| Compound | Symmetry | Case | Method | Result |
|---|---|---|---|---|
| ZnHfO3 | R-3 | - | r2SCAN meta-GGA | volumetric mass density 8.40 g/cc; energy above the lowest-energy combination of other phases 114 meV per atom; energy of cohesion 6.09 eV atom⁻¹ |
| Sr3Cu2O4I2 | I4/mmm | - | r2SCAN+rVV10 | maximum magnetic moment on an individual atom 0.48 Bohr magnetons; μ_0M_s 0.00 T; energy by which FM order is favored over the best competing order -54 meV per magnetic atom |
| KNaS | Pnma | - | DFT (PBE) | volume 26 Å^3/atom |
| PbMgP2S6 | R3 | - | HSE06 hybrid DFT | theoretical E_gap 3.1 eV |
| VReBr6 | P-62m | - | r2SCAN+U+rVV10 | theoretical E_gap 1.1 eV |
| AgMgO2 | P42/mmc | - | r2SCAN meta-GGA | volumetric mass density 5.13 g/cc; energy above the lowest-energy combination of other phases 105 meV per atom; energy of cohesion 4.02 eV atom⁻¹ |
| Sr2CoH5 | P4/nmm | gap: HSE06, wavelength: 589, thickness: 500 | r2SCAN with independent particles and HSE06's gap, at long wavelengths | independent-particle refractive index in the long-wavelength limit 2.55; long-wavelength birefringence in the independent-particle approximation 0.346 |
| Ag7ZrF15 | Cm | - | HSE06 hybrid DFT | theoretical minimum direct band gap 2.02 eV; volumetric mass density 5.27 g/cc |
| Sr4Co3RhO12 | P1 | - | HSE06 hybrid DFT | Eg^HSE06 1.15 eV |
| Li2Ag7Al3 | I4/mmm | - | r2SCAN meta-GGA | volumetric mass density 7.39 g/cc; energy above the lowest-energy combination of other phases 13 meV per atom; energy of cohesion 2.99 eV atom⁻¹; Fermi-level density of states 0.27 per eV per atom |
| Nb3N2 | P63/mmc | no spin | r2SCAN meta-GGA | formation energy per atom -1.0 eV atom⁻¹ |
| HfIr | Cmcm | - | r2SCAN meta-GGA | volume 18 Å^3/atom |